Simulation summary

| compound | case | method | remark | reaction energy (electronic) [eV] | free energy of reaction, ΔGr, at 200 °C and a partial pressure of 1 bar for each gas [eV] | free energy of reaction, ΔGr, at 300 °C and a partial pressure of 1 bar for each gas [eV] | free energy of reaction, ΔGr, at 400 °C and a partial pressure of 1 bar for each gas [eV] |
|---|---|---|---|---|---|---|---|
| the reaction 1/2 [ScI3]2(g) + 6 SiH2I2(g) → ScSi(s) + 5 SiHI3(g) + 7/2 H2(g) | - | rev-vdW-DF2 | this method missed its lab check, putting depositions too far uphill | 0.95 | 0.10 | -0.05 | -0.22 |
| reaction MoO2(acac)2(g) + 3/4 Al(CH3)3(g) → Mo(s) + 3/4 Al(acac)(CH3)2(g) + 1/2 CH2CCHCCH(g) + 9/2 HCHO(g) | acac: acetylacetonate | rev-vdW-DF2 | this method missed its lab check, putting depositions too far uphill | 6.92 | 3.44 | 2.80 | 2.17 |
| reaction Ni(CH2CHCH2)2(g) + 17/2 O2(g) → Ni(s) + 6 CO2(g) + 5 H2O(g) | - | rev-vdW-DF2 | this method missed its lab check, putting depositions too far uphill | -36.64 | -37.09 | -37.24 | -37.39 |
| reaction Ru(hfac)2(CO)2(g) + CH3CH2OH(g) → Ru(s) + 2 Hhfac(g) + CH3CHO(g) + 2 CO(g) | Hhfac: hexafluoroacetylacetone (enol), hfac: hexafluoroacetylacetonate | r2SCAN+rVV10//rev-vdW-DF2 | this method missed its lab check, putting depositions too far uphill | 3.27 | 0.50 | -0.02 | -0.53 |
| reaction Pt(acac)2(g) + 8 O2(g) → Pt(s) + 10 CO2(g) + 7 H2(g) | acac: acetylacetonate | optB88-vdW//rev-vdW-DF2 | this method missed its lab check, putting depositions too far uphill | -31.35 | -37.06 | -38.00 | -38.96 |
| the reaction RhF6(g) + 3 Zn(C2H5)2(g) → Rh(s) + 3 ZnF2(g) + 3 C2H4(g) + 3 C2H6(g) | - | r2SCAN+rVV10//rev-vdW-DF2 | this method missed its lab check, putting depositions too far uphill | -7.96 | -11.29 | -11.95 | -12.59 |
| reaction Cu(hfac)(cod)(g) + Al(CH3)3(g) → Cu(s) + Al(hfac)(CH3)2(g) + cod(g) + CH3(g) | cod: 1,5-cyclooctadiene, hfac: hexafluoroacetylacetonate | optB88-vdW//rev-vdW-DF2 | this method missed its lab check, putting depositions too far uphill | -0.18 | -0.93 | -1.07 | -1.21 |
| deposition of MoSi2(s) from Mo(CO)6(g) and 6 SiH2I2(g), releasing 4 SiHI3(g), 6 CO(g) and 4 H2(g) | - | rev-vdW-DF2 | this method missed its lab check, putting depositions too far uphill | 3.21 | -1.30 | -2.14 | -2.99 |